Calculated properties

- a free-standing (0001) film of 6 cation layers cut from wurtzite (P63mc) GaN, 2×2 cell, with 4 × (OH⁻ added on the positive face and H⁺ added on the negative face) per 35 Å² cell: r2SCAN+rVV10 (remark: not checked against measurements; the relaxation didn't fully converge) effective coordination number in cation layer 1, counted from the positively polarized surface 5.2, effective coordination number in cation layer 2, counted from the positively polarized surface 3.9, effective coordination number in cation layer 3, counted from the positively polarized surface 4.0, effective coordination number in cation layer 4, counted from the positively polarized surface 4.0, effective coordination number in cation layer 5, counted from the positively polarized surface 4.0, effective coordination number in cation layer 6, counted from the positively polarized surface 4.0
- amorphous InGaZnO_x (In/Ga/Zn molar ratio 10/1/1), O atom (bonded to 4 In at 2.12 to 2.21 Å), quenched, defect-free, sample ID 6: r2SCAN meta-GGA (remark: such values missed their lab check; a learned potential made the glass) electric quadrupole coupling constant C_Q of the O-17 nucleus 2.10 MHz, η (EFG) 0.71